crystal, symmetry, case, method, remark, electronic density of states near the Fermi level (within about 0.4 eV) [states/eV per atom]
TlIn, R-3m, "Cd substituting for Tl, 25% Cd", LDA, -, 0.420
Ti₂Zn₃Ge₃, C2/m, "substitutional Ga on the Zn site (Ga_Zn) (next to 2 Ge, 4 Ti and 6 Zn), with 16.7% gallium", PBE, -, 0.373
MoTaW₁₄, I-42m, -, LAK, -, 0.350
ordered Zr₀.₅Ti₀.₅N, P4/mmm, "neutral Ti vacancy (V_Ti), 32-atom supercell", r2SCAN, -, 0.405
CSi3, R3m, "As substituting for Si (next to 3 C), 1 in 21", revPBE, doubtful, 0.142
CdInSrSb₂, P3m1, "substitutional Sn on the Sb site (Sn_Sb) (next to 1 Cd and 3 In), with 25% tin", rVV10, -, 0.265
Cu, Fm-3m, -, PBEsol, -, 0.292
ordered Hf₀.₅Zr₀.₅SeTe, P3m1, "neutral Zr vacancy (V_Zr), 24-atom supercell", PBE+D3(BJ), "doubtful: the cell, or its vacuum, may be too small for this result", 0.315
TaVC, P-3m1, "Mo substituting for V, 1 in 8", LDA, -, 0.465
SnZrS₂Se₂, P2/m, "substitutional Bi on the Se site (Bi_Se), 1 of 8 replaced", r2SCAN+D3(BJ), -, 0.172
MoTi₂Hf₃N₆, Pm, "substitutional Cl on the N site (Cl_N) (next to 1 Hf, 2 Mo and 3 Ti), with 8.33% chlorine", r2SCAN, -, 0.287
IrTiO₄, Cmmm, -, PBE, -, 0.383
Cu3Ni, Pm-3m, -, PBE, -, 0.542
Pb₂Ni₃Se₂ shandite, -, -, PBE, doubtful, 0.498
WV₂NbSi₈, Pmmm, "substitutional Mn on the vanadium site (Mn_V), 1 of 4 replaced", PBEsol, -, 0.340
TiGeSi, F222, "Ga substituting for Si, 1 in 12", PBEsol, -, 0.388